DFT results

cubic diamond (carbon), substitutional Au (AuC), net spin 1 μB at charge +2 and 2 μB at charge +1
functional: HISS
remark: the spin is unsure; such values missed their lab check
emission width at 0 K (electron capture at charge +2): 0.17 eV
emission width at 0 K (hole capture at charge +1): 0.20 eV

polar orthorhombic Hf₀.₅Zr₀.₅O₂(001) thin film (space group Pca2_1) with silicon-terminated CoSi₂(001) top and bottom electrodes shorted together, 8 cation planes thick, ordered alloy, fluorite-type CoSi2 strained to fit the film, abrupt single-domain model, polarization counted from cubic fluorite, with 1 O added for each outermost cation at its top interface, polarized toward the top interface, planes counted from the interface that the polarization points away from
functional: r2SCAN+rVV10
remark: not checked against measurements; the electrode is strained by up to 5.1%; an electrode reconstructed
mean cation Bader charge in cation plane 7: 2.67 e
mean cation Bader charge in cation plane 8: 2.67 e

indium zinc oxide (amorphous, 1 In per 5 Zn), O atom (bonded to 2 In and 2 Zn; 3.62 Å from the defect) at an O vacancy holding one H (charge -1; as H on metal; the missing O was bonded to 1 In and 3 Zn; nearest metals Zn at 1.8 Å, Zn at 2.0 Å, Zn at 2.2 Å, In at 2.7 Å and Zn at 3.0 Å)
functional: HSE06 on r2SCAN geometries
remark: such values missed their lab check; a learned potential made the glass; it may ionize in a larger cell; metals trap two of the electrons, and in HSE06 such forms are almost never as stable as charge +1; includes a lasting rearrangement of the glass; the sign means little, as η is near 1
quadrupole coupling C_Q of ¹⁷O: -1.72 MHz

Si2H6 adsorbed on Si-terminated IrSi(011) (axes b < a < c) precovered with 4.4 PF3 per nm², 1.57 nm² cell
functional: rev-vdW-DF2
net Bader charge on the adsorbate: 0.04 e
work function change on adsorption: 0.00 eV
highest harmonic wavenumber of the adsorbate: 2165 cm-1

zinc telluride (#216), Ge-for-Te substitution (GeTe), charge -2
functional: DFT (PBEsol)
on-site force constant of Ge (in any direction): 10.9 eV/Å²

amorphous Si₃N₄ with F and NH surface densities of 4.3 and 4.3 nm⁻², respectively, etch step (*N)2(*NH)SiF + H2O(g) → (*N)2SiF(OH)···*NH2 (H2O adding across the Si-N back bond (to *NH)), at the Si that starts bonded to F at 1.59, N at 1.69, N at 1.80 and N at 1.84 Å, 1.16 nm² cell
functional: r2SCAN+rVV10
remark: not checked against measurements; its edge-sharing tetrahedra may be unusually reactive; one patch of a glass that a learned potential made; one site of one small amorphous model; other bonds change too; the surface is metastable, as it has a lower form
reaction energy (from the separated reactants to the product): -2.57 eV

amorphous In₂O₃ (a-In₂O₃), O atom (of a hydroxyl; neighbours In at 2.23 Å (which has 5 O), In at 2.31 Å (5 O), In at 2.38 Å (5 O); H at 0.980 Å; 0.98 Å from the defect) at interstitial H (charge +1; as a hydroxyl; nearest metals In at 2.6 Å, In at 2.7 Å, In at 2.8 Å, In at 2.9 Å and In at 2.9 Å), 1 eV broadening, energy scale calibrated to ZnO's measured peak
functional: r2SCAN with half a core hole
remark: not checked against measurements; a learned potential made the glass
peak cross-section of the O K-edge absorption (1st of 2 peaks): 0.75 Mb
peak cross-section of the O K-edge absorption (2nd of 2 peaks): 1.21 Mb

θ-tantalum(III) nitride, vacancy–P complex (VN–PN), in the lowest form on its migration path
functional: r2SCAN meta-GGA
remark: a rival form or path lies close; not checked against measurements
lowest principal value of the elastic dipole (positive if it expands the crystal): 23.2 eV
middle principal value of the elastic dipole (positive if it expands the crystal): 23.2 eV
highest principal value of the elastic dipole (positive if it expands the crystal): 24.2 eV

amorphous Ga-Zn oxide (Ga:Zn = 1:5), Zn atom (bonded to 4 O; 2.63 Å from the defect) at interstitial H (charge +1; as a hydroxyl; nearest metals Zn at 2.4 Å, Zn at 2.5 Å, Zn at 2.5 Å, Zn at 2.6 Å and Zn at 2.6 Å)
functional: LAK on r2SCAN geometries
remark: such values missed their lab check; a learned potential made the glass
quadrupole coupling C_Q of ⁶⁷Zn: 17.9 MHz

α-cristobalite SiO2(101) with 4.9 single silanols per nm², reaction O-WF5* + AlMe3 → O-WMeF4* + AlMe2F (ligand swap with a co-reactant; following O-H* + WF6 → O-WF5* + HF; the grafted W is bonded to one O of the surface), 1.63 nm² cell
functional: RPBE//r2SCAN+rVV10
remark: not checked against measurements
adsorption energy before reaction (negative if bound): -0.04 eV
reaction energy (from the separated reactants to the separated products): -0.22 eV
reaction energy (from the separated reactants to the adsorbed products, before desorption): 0.55 eV
desorption energy of the gaseous product: -0.77 eV

IGZO (#160), Co-for-Zn substitution (CoZn), ordered model, charge +1, 4 unpaired electrons, no free-carrier scattering, 1e20 defects/cm³, averaged over directions
functional: r2SCAN + T-matrix and Boltzmann transport
remark: this method missed its lab check on dopants that give free carriers; the defect's scattering is probably a little low; leaves out scattering by the defect's spin or reorientation; the change in the bonds probably reaches beyond the atoms calculated; the real, disordered material conducts heat much less well
lattice thermal conductivity at 200 K: 37.8 W/(m K)
lattice thermal conductivity at 400 K: 15.9 W/(m K)
lattice thermal conductivity at 600 K: 10.0 W/(m K)

cubic ordered Mg0.125Zn0.875Se (F-43m, #216), K atom occupying a Zn lattice site, atomically ordered alloy, substitution at the 4b Wyckoff site, 4 neighbouring Se atoms, average site–Se distance 2.47 Å
functional: r2SCAN meta-GGA
distance from the K atom to its nearest neighbour, Se (charge 0): 2.86 Å
displacement of the K atom from the lattice site (charge 0): 0.41 Å

monoclinic HfO2 (P21/c), In on Hf's site next to N on O's site, charge -1, spin 1/2, on the O site with 3 Hf at a mean 2.08 Å, about C1 symmetry, nucleus: O with 3 Hf at 2.04 to 2.14 Å, 2.81 Å from the atom with the most spin
functional: PBEsol on HSE06 geometries
remark: this charge is never the stable one
isotropic ¹⁷O hyperfine coupling a: -7.05 MHz
axial ¹⁷O hyperfine coupling b (A∥ = a + 2b): -6.77 MHz
quadrupole coupling eQVzz/h of ¹⁷O: -0.64 MHz
net spin on the atom (in its Voronoi cell): 0.043 electrons

InAlP2 (P-4m2) with Mg on 12.5% of the Al sites (1.4×10²¹ cm⁻³), ordered alloy, periodic array of neutral dopants, at the undoped r2SCAN lattice, no spin-orbit coupling
functional: TASK on r2SCAN geometries
remark: not checked against measurements
number of free holes per dopant: 1

single interstitial Ag atom in a-ZrSiO₄, charge -1, Fermi level at mid-gap, mean over cells' lowest sites
functional: r2SCAN+rVV10 on r2SCAN geometries
remark: not checked against measurements; a learned potential made the glass
solution energy (against bulk Ag): 3.32 eV
solution energy (against a free Ag atom): 0.15 eV

the gas-phase protolysis Al(NH2)2Cl + NH3 → Al(NH2)3 + HCl
functional: ωB97X-D3(BJ)
Al-N distance (new bond in the first product): 1.77 Å
Al-N Mayer bond order (new bond in the first product): 1.17
Hirshfeld charge on the Al in the first product: 0.60 e
H-Cl distance (new bond in the second product): 1.28 Å
H-Cl Mayer bond order (new bond in the second product): 0.99

cluster of 5 Ti atoms on Rh(111), lowest form found, unreacted with the surface
functional: r2SCAN+rVV10
remark: this method missed its lab check; a larger cell may hold a lower, longer shape; rests on an intact structure that is metastable against reacting with the surface; the program warned about an electronic state; the slab's magnetism may be an artefact
energy to split into adsorbed clusters of 3 and 2 atoms: -0.97 eV

orthorhombic (Pca2_1) Hf₀.₅Zr₀.₅O₂(001) ferroelectric capacitor with Ti-terminated TiN(111) electrodes at zero bias, 8 cation planes thick, ordered alloy, rock-salt TiN strained to fit the film, abrupt single-domain model, polarization counted from cubic fluorite, with Zr in place of all the outermost cations at its top interface, polarized away from the top interface, planes counted from the interface that the polarization points away from
functional: r2SCAN+rVV10
remark: not checked against measurements; the film became distorted at an interface
mean cation Bader charge in cation plane 1: 2.23 e
mean cation Bader charge in cation plane 2: 2.66 e
mean cation Bader charge in cation plane 3: 2.67 e
mean cation Bader charge in cation plane 4: 2.67 e
mean cation Bader charge in cation plane 5: 2.67 e
mean cation Bader charge in cation plane 6: 2.64 e

MoO₂Br₂ adsorbed on Mo(110) already carrying 23.2 B adatoms per square nanometre, 1.12 nm² cell
functional: rev-vdW-DF2
remark: this method missed its lab check on clean surfaces; a ligand has nearly left the adsorbed molecule
adsorption energy (negative if bound): -1.97 eV

4H-carborundum (#186), C–Al complex (CSi–AlSi), 4H polytype, charge 0, spin 1/2, on the quasi-cubic site of Si and the quasi-cubic site of Si, about C1 symmetry
functional: DD-PBE0 on HSE06 geometries
net spin on all the Al atoms: 0.04 electrons
net spin on all the C atoms: 0.92 electrons
net spin on all the Si atoms: 0.04 electrons

arsenic-substituted Al₀.₆₇Sc₀.₃₃N in the wurtzite structure at an anion-site concentration of 8.33%, stress-free, one quasi-random Al32Sc16N44As4 cell
functional: DFT (PBEsol)
longitudinal sound speed along c at open circuit: 8.46 km/s

OH⁻-mediated scission of the Si-O bond in Si(OH)₃-OH, in water, no further explicit waters, etchant at 1 mol/L, associative path
functional: ωB97M-V/SMD//B3LYP-D4
remark: this method missed its lab check; with so few waters the separated reactants lie too high, so the etchant seems too reactive
Gibbs energy of the reactant complex relative to the separated reactants (25 °C): -52.1 kJ/mol
Gibbs energy of the first transition state relative to the separated reactants (Si-O forms, 25 °C): 2.8 kJ/mol
Gibbs energy of the intermediate relative to the separated reactants (adduct, 25 °C): -36.2 kJ/mol
Gibbs energy of the second transition state relative to the separated reactants (Si-O breaks, 25 °C): 1.9 kJ/mol
Gibbs energy of the product complex relative to the separated reactants (25 °C): -52.9 kJ/mol

gas-phase PH₃ activation by RhCl(CO) through oxidative addition to yield RhH(PH₂)Cl(CO)
functional: ωB97X-D3(BJ)
activation entropy at 298 K and 1 bar (from separated reactants, triplet path): -125.4 J/(mol K)
zero-point contribution to the activation enthalpy (from separated reactants, triplet path): -0.1 kJ/mol

amorphous In-Ga-Zn-O (In:Ga:Zn = 2:1:3), Zn atom (bonded to 4 O; to 5 O without the defect; 2.00 Å from the defect) at an O vacancy holding one H (charge -1; as H on metal; the missing O was bonded to 1 In and 3 Zn; nearest metals In at 1.6 Å, Zn at 2.0 Å, Zn at 2.0 Å, Zn at 2.2 Å and Zn at 3.1 Å)
functional: HSE06 on r2SCAN geometries
remark: such values missed their lab check; a learned potential made the glass; it may ionize in a larger cell; metals trap two of the electrons, and in HSE06 such forms are almost never as stable as charge +1
quadrupole coupling C_Q of ⁶⁷Zn: -21.6 MHz